First-principles data

r2SCAN+U run on HgCu2Rb4O4 in No. 14 finished: calculated smallest direct gap = 1.87 eV, calculated band-gap energy (incl. SOC) = 1.89 eV
r²SCAN run on GeSi in No. 166 finished: atomic volume = 21.3 A^3/atom
r2SCAN+rVV10 run on β-BiI in No. 12, (001) facet finished: specific surface energy = 0.13 J m-2
HSE06, on the structure from r2SCAN+U run on TaTiFeO6 in No. 102 finished: electronic contribution to the dielectric constant = 5.55